Simulation summary

* chromium niobate [Cmcm], on the lattice of CrVO4: SCAN effective mass of electrons 0.81 mₑ
* Ge2N2O [Imm2]: PBEsol effective mass of electrons 0.33 mₑ
* TiSiO4 [Cmmm], on the lattice of SnSiO4: PBEsol effective mass of electrons 0.80 mₑ
* Pb6ZnTe7 [R-3m]: PBEsol (remark: doubtful: the gap is so narrow that the bands may be inverted) effective mass of electrons 0.13 mₑ